Simulation summary

| compound | symmetry | case | functional | remark | result |
|---|---|---|---|---|---|
| tetragonal Zr8Fe3Ni | P422 | - | LDA | - | density of states within about 0.4 eV of the Fermi level 1.122 states/eV per atom |
| Nb11Ru | Immm | - | AM05 | - | density of states within about 0.4 eV of the Fermi level 1.124 states/eV per atom |
| hexagonal Fe3Ni3Sb2As | P-6 | - | r2SCAN+rVV10 | not the ground state | density of states within about 0.4 eV of the Fermi level 0.606 states/eV per atom; spin polarisation near the Fermi level -26.74 %; largest spin moment on one atom 2.885 μB |
| monoclinic Ca4CuAu3Ga2 | Cm | - | r2SCAN+D4+SOC | - | density of states within about 0.4 eV of the Fermi level 0.457 states/eV per atom; energy of mixing from Ca2Cu2Ga and Ca2Au2Ga in the Immm structure -11.61 meV/atom |
| TiSi | P21/m | - | r2SCAN | - | density of states within about 0.4 eV of the Fermi level 0.438 states/eV per atom |
| HfIr | Cmmm | - | r2SCAN | - | density of states within about 0.4 eV of the Fermi level 0.530 states/eV per atom; highest zone-centre vibration of the computed cell 182.9 cm⁻¹ |
| cubic Au3In | Pm-3m | - | r2SCAN | - | density of states within about 0.4 eV of the Fermi level 0.309 states/eV per atom; highest zone-centre vibration of the computed cell 139.0 cm⁻¹ |
| NiAl2 | Immm | - | WC | - | density of states within about 0.4 eV of the Fermi level 0.336 states/eV per atom |
| orthorhombic Co4Al3Ge | Pmmm | - | r2SCAN+rVV10 | - | density of states within about 0.4 eV of the Fermi level 0.383 states/eV per atom; spin polarisation near the Fermi level 45.16 %; largest spin moment on one atom 0.646 μB |
| tetragonal Ti4Cu3Hg | I4/mmm | - | r2SCAN | doubtful: the cells may be in different spin or electronic states, so their differences needn't come from the stated change | density of states within about 0.4 eV of the Fermi level 1.107 states/eV per atom; energy of mixing from TiHg and TiCu in the P4/mmm structure 59.31 meV/atom |
| tetragonal CdHgSnSiBi4 | I-4 | - | PBEsol | - | density of states within about 0.4 eV of the Fermi level 0.191 states/eV per atom; highest zone-centre vibration of the computed cell 278.7 cm⁻¹; energy of mixing from Hg2SnSiBi4 and Cd2SnSiBi4 in the I-4 structure 1.067 meV/atom |
| tetragonal SrLi | P4/mmm | - | PBEsol | - | density of states within about 0.4 eV of the Fermi level 0.953 states/eV per atom; shear modulus (Hill average) 7.58 GPa; Young's modulus (Hill average) 19.00 GPa; highest zone-centre vibration of the computed cell 238.2 cm⁻¹; Poisson's ratio (Hill average) 0.254; longitudinal speed of sound in a polycrystal 3.280 km/s |
| monoclinic Rh2PtCu3 | Pm | - | HSE06 | - | density of states within about 0.4 eV of the Fermi level 0.678 states/eV per atom |
| hexagonal Fe3GaSi2 | P6/mmm | - | AM05 | - | density of states within about 0.4 eV of the Fermi level 0.540 states/eV per atom; largest spin moment on one atom 1.540 μB |
| CsCl-type RuSi | Pm-3m | - | HSE06 | - | density of states within about 0.4 eV of the Fermi level 0.116 states/eV per atom |
| tetragonal Heusler FeRh2Sn | - | - | revTPSS | not the ground state | density of states within about 0.4 eV of the Fermi level 0.943 states/eV per atom; largest spin moment on one atom 3.130 μB |
| orthorhombic TaSi2 (tantalum disilicide) | Fddd | - | SCAN+rVV10 | - | density of states within about 0.4 eV of the Fermi level 0.261 states/eV per atom |
| W3S8O | Cmmm | - | r2SCAN+SOC | - | density of states within about 0.4 eV of the Fermi level 0.480 states/eV per atom |
| monoclinic Zr6ScGa2P3 | C2/m | - | r2SCAN+D3(BJ)-ATM | - | density of states within about 0.4 eV of the Fermi level 0.745 states/eV per atom |
| BaCdCu2O4 | Cmmm | - | PBEsol+SOC | - | density of states within about 0.4 eV of the Fermi level 0.346 states/eV per atom |
| orthorhombic LaGa2Al2 | Fmmm | - | LDA | - | density of states within about 0.4 eV of the Fermi level 0.408 states/eV per atom |
| cubic Sr4Au4Bi3Sb | P-43m | - | PBEsol | doubtful | density of states within about 0.4 eV of the Fermi level 0.140 states/eV per atom |
| tetragonal La2BiO2 | I4/mmm | - | PBEsol | - | density of states within about 0.4 eV of the Fermi level 0.164 states/eV per atom |
| rhombohedral Ag3Au3O4 | R-3m | - | r2SCAN | - | density of states within about 0.4 eV of the Fermi level 0.488 states/eV per atom; highest zone-centre vibration of the computed cell 599.6 cm⁻¹; energy of mixing from Au3O2 and Ag3O2 in the R-3m structure -6.595 meV/atom |
| cubic ScHfRh2 | Fm-3m | - | optB88-vdW | - | density of states within about 0.4 eV of the Fermi level 0.712 states/eV per atom |
| orthorhombic Zr6Ta3Ir2Rh | Cmmm | +0.75% isotropic strain within the (100) plane | SG4 | - | density of states within about 0.4 eV of the Fermi level 0.894 states/eV per atom; energy relative to the unstrained cell 1.530 meV/atom; mean in-plane stress, positive in tension 1.765 GPa |
| rhombohedral RuIr3O8 | R-3 | - | PBEsol | - | density of states within about 0.4 eV of the Fermi level 0.602 states/eV per atom; shear modulus (Hill average) 156.3 GPa; Young's modulus (Hill average) 404.0 GPa; elastic constant C11 541.0 GPa; elastic constant C12 223.6 GPa; elastic constant C13 206.1 GPa |
| orthorhombic Ba2CaZn | Cmm2 | - | HISS+SOC | - | density of states within about 0.4 eV of the Fermi level 0.985 states/eV per atom |
| tetragonal Ag4CuAu3Sb4 | I-42m | - | r2SCAN | - | density of states within about 0.4 eV of the Fermi level 0.306 states/eV per atom |
| tetragonal Ru4NiPd3Si4 | I-42m | - | PBEsol | - | density of states within about 0.4 eV of the Fermi level 0.947 states/eV per atom; spin polarisation near the Fermi level -4.09 %; largest spin moment on one atom 0.292 μB |
| L12 Pt3Sn | Pm-3m | - | optB88-vdW | - | density of states within about 0.4 eV of the Fermi level 0.352 states/eV per atom |
| SrMgScPt2 | F222 | - | r2SCAN | - | density of states within about 0.4 eV of the Fermi level 0.487 states/eV per atom |